We ran r²SCAN+rVV10 on the band of the O-H stretch of weakly hydrogen-bonded OH bonded to Si (one mode per cell) at the reacting site after the step O-H* + (O)2Hf(C5H5)(NMe2)* → (O)3Hf(C5H5)* + HNMe2 (earlier: HfCp(NMe2)3 binds at O-H and loses NMe2 as HNMe2, then the grafted group loses NMe2 as HNMe2 to another O-H) on amorphous SiO₂ surface with 4.1 OH groups per nm² (1.5 nm² cell) (remark: such values missed their lab check in r2SCAN+rVV10; one small patch, and a learned potential made the glass; the product may have lower forms) and found that its harmonic frequency is 3803 cm-1 and its harmonic wavenumber after deuteration (H → D) is 2769 cm-1. When an In atom (bonded to 5 O; 3.02 Å from the defect) at an O vacancy holding one H (charge -1; as H on metal; the missing O was bonded to 3 In; nearest metals In at 1.7 Å, In at 1.8 Å, In at 2.2 Å, Zn at 3.1 Å and In at 3.2 Å) in amorphous InGaZnO₄ is calculated with HSE06 on r²SCAN geometries (remark: such values missed their lab check, which had only other elements; a learned potential made the glass; it may ionize in a larger cell; metals trap two of the electrons, and in HSE06 such forms are almost never as stable as charge +1), the indium-115 quadrupolar coupling C_Q is 330 MHz.